Simulation summary

Y2Ag7O2Br7Cl2 in I4/mmm, pair: Br Cl by PET-MAD, in a cluster expansion on structures that the potential relaxed and DFT didn't → cluster-expansion ordering energy based on a machine-learned interatomic potential -2 meV/atom
TaVO4 in I41md, pair: Ta V by PET-OMATPES, in a cluster expansion on structures that the potential relaxed and DFT didn't → cluster-expansion ordering energy based on a machine-learned interatomic potential 28 meV/atom